NiTeSe₂ in P2₁ by r²SCAN+rVV10 => computed monolayer band gap 1.08 eV, computed minimum direct band gap of the monolayer 1.13 eV, computed monolayer bandgap with SOC 1.03 eV
MoSe₂ in R3m by HSE06 hybrid DFT => computed monolayer band gap 1.89 eV
TlTaOBr₂Cl₂ in C2 by HSE06 hybrid DFT => computed monolayer band gap 2.72 eV
CaSn₃Br₈ in R-3m by HSE06 hybrid DFT => computed monolayer band gap 3.24 eV